- wurtzite GaN (space group P63mc, No. 186), substitutional fluorine on the nitrogen site, lowest-energy configuration for each charge state: r2SCAN meta-GGA (remark: not checked against measurements) ε(2+/0) − Ev 2.10 eV, pressure dependence of the (+2/0) level above EV, d(ET − EV)/dP -4 meV/GPa, d[EC − ε(+2/0)]/dP 40 meV/GPa
- ZnInGaO4 (space group R3m, No. 160), substitutional tantalum on the gallium site: r2SCAN with HSE06 band edges + a hydrogenic model with r2SCAN's band mass (remark: spin-orbit coupling matters here, and is left out; less sure for a partly filled d or f shell; the host's gap may be too narrow) ε(2+/+) − Ev 2.92 eV, Ec − ε(2+/+) 0.11 eV, ε(+/0) − Ev 3.00 eV, Ec − ε(+/0) 0.03 eV
- interstitial Se inside the layer in free-standing monolayer 1T-PtSe2: r2SCAN+rVV10 (remark: the same atoms are lower as another defect; such values missed their lab check) ε(2+/+) − Ev -0.62 eV, Ec − ε(2+/+) 2.19 eV, Fermi-level position of the +2/+1 charge-state transition, with the vacuum level as zero -6.57 eV, ε(+/0) − Ev 0.20 eV, Ec − ε(+/0) 1.37 eV, Fermi-level position of the +1/0 charge-state transition, with the vacuum level as zero -5.75 eV
- intralayer S interstitial in free-standing monolayer TiS3: dielectric-dependent range-separated hybrid r2SCAN (remark: the same atoms are lower as another defect; such values missed their lab check) ε(2+/+) − Ev -0.13 eV, Ec − ε(2+/+) 1.63 eV, Fermi-level position of the +2/+1 charge-state transition, with the vacuum level as zero -6.15 eV, ε(+/0) − Ev 0.39 eV, Ec − ε(+/0) 1.12 eV, Fermi-level position of the +1/0 charge-state transition, with the vacuum level as zero -5.64 eV